First-principles data

| crystal | symmetry | method | remark | magnetic moment per atom [μ_B/atom] |
|---|---|---|---|---|
| orthorhombic Cs2Cd3Te4 | Ibam, orthorhombic | r²SCAN+rVV10 | - | 0.00 |
| monoclinic HfTa2Se6 | C2/m, monoclinic | rev-vdW-DF2 | - | 0.00 |
| tetragonal Hg24Zn7ReSe32 | I-42m, tetragonal | r²SCAN+rVV10 | - | 0.00 |
| Ca3Al3SbSi2O14 | P321 | DFT-r2SCAN | - | 0.00 |
| orthorhombic La2MgCo2 | Cmmm, orthorhombic | DFT-r2SCAN | - | 0.00 |
| cubic MnSc2O4 | Fd-3m, cubic | r²SCAN+U | - | 0.00 |
| trigonal Rh3Cu2Sb | P-3m1, trigonal | DFT-r2SCAN | - | 0.00 |
| monoclinic Ni2VTe3 | P21/m, monoclinic | r²SCAN+rVV10 | - | 0.00 |
| monoclinic Cu2SiTe3 | Cc, monoclinic | DFT-HSE06 | - | 0.00 |
| hexagonal La3CuGeSe7 | P63, hexagonal | DFT-r2SCAN | - | 0.00 |
| CaTiO3 | R-3 | DFT-r2SCAN | - | 0.00 |
| Cu2ZnSiTe2Se2 | P1 | HSE06+D3 | - | 0.00 |
| orthorhombic Ta4MoFe | Cmmm, orthorhombic | DFT-r2SCAN | - | 0.00 |
| cubic ZrIr7 | Fm-3m, cubic | DFT-r2SCAN | - | 0.00 |
| tetragonal TiBe8Sn7As16 | I-4, tetragonal | r²SCANh | - | 0.00 |
| orthorhombic LiCd2GaS4 | Pmn21, orthorhombic | DFT-r2SCAN | - | 0.00 |
| PtBi3 | Im-3 | DFT-r2SCAN | - | 0.00 |
| rhombohedral CsK2Cu3As2 | R-3m, rhombohedral | DFT-r2SCAN | - | 0.00 |
| orthorhombic HfTi2N2 | Immm, orthorhombic | DFT-r2SCAN | - | 0.00 |
| tetragonal V3PdCu | I4mm, tetragonal | DFT-r2SCAN | - | 0.00 |
| monoclinic CaMnGe2O6 | C2/c, monoclinic | r²SCAN+U+rVV10 | - | 0.00 |
| HfTi2C3 | Immm | DFT-r2SCAN | - | 0.00 |
| Er2AsBr2 | P-3m1 | r²SCAN+D4 | 4f moments left out | 0.00 |
| orthorhombic ThP2 | Pnma, orthorhombic | DFT-r2SCAN | - | 0.00 |
| tetragonal OsZn15Sn16Sb32 | P-4, tetragonal | DFT-PBEsol | - | 0.00 |
| LaAuTe2 | Pbcm | DFT-r2SCAN | - | 0.00 |
| orthorhombic AgTe5 | Cmcm, orthorhombic | DFT-r2SCAN | - | 0.00 |
| orthorhombic CsYF4 | Cmcm, orthorhombic | DFT-r2SCAN | - | 0.00 |
| orthorhombic Y3Mg2Os | Cmmm, orthorhombic | DFT-r2SCAN | - | 0.00 |
| hexagonal K2Ni12As7 | P-6, hexagonal | DFT-r2SCAN | - | 0.00 |
| orthorhombic Ti3NbIr2 | Cmmm, orthorhombic | DFT-r2SCAN | - | 0.00 |
| rhombohedral Ba6WMo3O18 | R3, rhombohedral | DFT-HSE06 | - | 0.00 |